Hf(NEtMe)4 adsorbed on Si(100)-(2×1), with one F on each dimer atom, coverage 0.42 per nm², intact / rev-vdW-DF2//r²SCAN+rVV10 (remark: not checked against measurements; partly dissociated, with a bond stretched by over 18%; at best metastable, as a reacted form is lower in r2SCAN+rVV10) / adsorption energy (negative if bound): -1.01 eV
BiSbTe3 in P2/m, Ta(i), chemically ordered alloy / r²SCAN+rVV10 with HSE06 band edges (remark: an unsure finite-size correction; a lower state may be missing; a charge may not be stable; such peaks were too low in GaN; this method missed its lab check on levels) / vertical emission energy for radiative hole capture by the +2 state: 0.26 eV